Calculated properties

formula & space group & case & theory & computed maximum bandgap in the neighbourhood of the Fermi energy [eV] & computed HOMO-LUMO gap [eV] \\
\hline
MgCdZn4O6 & P3m1 & neutral Mg-on-Zn antisite (site 4 of 4), 36-atom cell & LDA & 0.310 & 0.310 \\
half-Heusler titanium cobalt antimonide & - & V_{Co}× defect, 24-atom simulation cell & r²SCAN+rVV10 & 0.726 & 0.000 \\
Ge3 Si2 Sn1 & Cm, no. 8 & - & GGA-PBE & 0.298 & 0.298 \\
S1 Se1 Zr1 & - & Sb_{S} defect in a sheet, site fraction 1/12 & GFN1-xTB (tight binding) & 0.409 & 0.000 \\